Calculations on In6P3AsSb2 (P3m1) with WC (remark: doubtful: it includes the strain energy of another functional's geometry) yield a formation energy of -0.12 eV/atom.

Calculations on LaYSc2Au4Ga4 (C2/m) with PET-MAD-S 1.6 (machine-learned potential) yield a formation energy of -0.84 eV/atom.

With PET-OMat-S (machine-learned potential), we obtain for Rb2ZrCl6 (P-3m1) a formation energy of -2.15 eV/atom.

Calculations on orthorhombic AgInZr₂ (#25) with TM (remark: doubtful: it includes the strain energy of another functional's geometry) yield a formation energy of -0.19 eV/atom.

With vdW-DF-cx, we obtain for tetragonal NbP₂Si₂Ta (#99) (remark: doubtful: it includes the strain energy of another functional's geometry) a formation energy of -0.72 eV/atom.

Calculations on hexagonal PSi (#186) with PET-MAD-S 1.6 (machine-learned potential) (remark: doubtful: it includes the strain energy of another functional's geometry) yield a formation energy of 0.11 eV/atom. When PSi (Cmc21) is measured, the formation enthalpy is -62 kJ/mol (298 K, relative to white phosphorus).

Calculations on Ta2NbSi (Ama2) with PET-MAD-S 1.6 (machine-learned potential) yield a formation energy of -0.35 eV/atom.

Calculations on rhombohedral GePb₉ (#160) with DFT-PBEsol yield a formation energy of 0.32 eV/atom.

With DFT-r2SCAN, we obtain for monoclinic Hg₄Mg₂S₅Se (#8) a formation energy of -0.69 eV/atom.

With WC, we obtain for orthorhombic Al₄NP₃ (#38) a formation energy of -0.61 eV/atom.

Calculations on tetragonal Ga₃IrRh₂ (#123) with DFT-PBEsol yield a formation energy of -0.61 eV/atom.

Calculations on monoclinic Br₄CaSn (#12) with DFT-r2SCAN (remark: doubtful: it includes the strain energy of another functional's geometry) yield a formation energy of -1.67 eV/atom.

With PET-MAD-S 1.6 (machine-learned potential), we obtain for CaPtAl (P4/nmm) a formation energy of -1.03 eV/atom.

Calculations on rhombohedral CHfSiSn (#160) with RPA@r2SCAN yield a formation energy of 0.51 eV/atom.

Calculations on hexagonal AlNiSc (#194) with DFT-HSE06 (remark: doubtful: it includes the strain energy of another functional's geometry) yield a formation energy of -0.59 eV/atom.

With DFT-r2SCAN, we obtain for orthorhombic Nb₃Sn₂V (#38) a formation energy of -0.14 eV/atom.

With RPA@r2SCAN, we obtain for LiH3O2 (C2/m) a formation energy of -1.35 eV/atom. As measured, it has a formation enthalpy of -188.77 kcal/mol (single crystal, 298 K).

With DFT-r2SCAN, we obtain for orthorhombic In₂STe₂ (#44) a formation energy of -0.52 eV/atom.

With DFT-PBEsol, we obtain for orthorhombic LiNaNb₂O₆ (#25) a formation energy of -2.60 eV/atom.

With DFT-HSE06, we obtain for orthorhombic Bi₃Sr₂ (#71) a formation energy of -0.78 eV/atom.

Calculations on hexagonal Cl₂INa (#194) with DFT-r2SCAN yield a formation energy of -1.19 eV/atom.

Calculations on orthorhombic B₄MoV (#71) with DFT-HSE06 yield a formation energy of -0.54 eV/atom.

With DFT-HSE06, we obtain for orthorhombic CuLa₂O₄ (#64) a formation energy of -2.62 eV/atom.

Calculations on tetragonal Br₅Cs₄Ga (#79) with rev-vdW-DF2 (remark: doubtful: it includes the strain energy of another functional's geometry) yield a formation energy of -1.74 eV/atom.

Calculations on orthorhombic ReSe₃TeW (#31) with DFT-HSE06 (remark: doubtful: it includes the strain energy of another functional's geometry) yield a formation energy of -0.26 eV/atom.

Calculations on AlVO4 (Cmcm) with DFT-r2SCAN yield a formation energy of -2.88 eV/atom.

With r2SCAN+rVV10+SOC, we obtain for PbHgS2 (Amm2) a formation energy of -0.29 eV/atom.

Calculations on KYIn2Br6 (R3) with DFT (LDA) (remark: doubtful: it includes the strain energy of another functional's geometry) yield a formation energy of -1.56 eV/atom.

With PET-OMAD-S (machine-learned potential), we obtain for orthorhombic AgAlC₄N₂P₂ (#35) a formation energy of 0.74 eV/atom.

With rVV10, we obtain for monoclinic InPS₃ (#12) a formation energy of -0.27 eV/atom.

Calculations on monoclinic Li₂SSc₂Te₃ (#5) with DFT-HSE06 (remark: doubtful: it includes the strain energy of another functional's geometry) yield a formation energy of -1.33 eV/atom.

With GAM, we obtain for monoclinic Hf₃Sb₄Y₄Zr (#12) a formation energy of -0.52 eV/atom.